At the r2SCAN meta-GGA level, B3 ZnO shows a mass per unit volume of 5.728 g/cm³, an average distance from each atom to its closest neighbor of 1.971 Å, an a of 4.553 Å and an average Zn-site bond length (4 nearest neighbors) of 1.971 Å. Measurements on it find a = 4.47 Å (zinc-blende). Measurements on ZnO (zincite, P63mc) find a density of 5.68 g/cm³ (from specific gravity). According to BEEF-vdW, Ag<sub>2</sub>Au<sub>2</sub>SnPbO<sub>4</sub> in C2 has a direction-averaged hole mass m<sub>h</sub> (harmonic mean) of 0.627 m_0 and an E<sub>mix</sub> (ref. AgAuPbO<sub>2</sub> and AgAuSnO<sub>2</sub>, both C2/c) of -2.879 meV/atom. According to MACE-MPA-0 (machine-learned potential), HfCu in P4/nmm has a lowest ω<sub>opt</sub>(Γ) (< 0 if imaginary) of 100.9 cm^-1. At the optB88-vdW level, HfTiSe<sub>2</sub>Te<sub>2</sub> in P2/m shows a volume of 27.4 Å³/atom. At the r2SCAN meta-GGA level, MoP2 in C2/m (+3% biaxial strain in the (001) plane, other dimensions held) shows a lowest ω<sub>opt</sub>(Γ) (< 0 if imaginary) of 172.6 cm^-1. According to r2SCAN meta-GGA, ZrTi<sub>5</sub>W<sub>2</sub>Zn<sub>4</sub> in I4/mmm has a lowest ω<sub>opt</sub>(Γ) (< 0 if imaginary) of 84.50 cm^-1. According to HSE06 hybrid DFT, Ag<sub>2</sub>HgSiS<sub>2</sub>Te<sub>2</sub> in Fmm2 has a calculated E<sub>g</sub> (direct) of 0.882 eV and a direction-averaged hole mass m<sub>h</sub> (harmonic mean) of 0.500 m_0. At the DFT (PBEsol) level, MoWSi2C4 in P3m1 shows a density of states within about 0.2 eV of the Fermi energy of 0.440 states/eV per atom, an isotropic shear modulus μ (Hill approximation) of 77.33 GPa, a Hill-averaged Young's modulus of 209.1 GPa, an elastic constant C<sub>11</sub> of 361.8 GPa, an elastic constant C<sub>12</sub> of 149.2 GPa and an elastic constant C<sub>13</sub> of 157.5 GPa.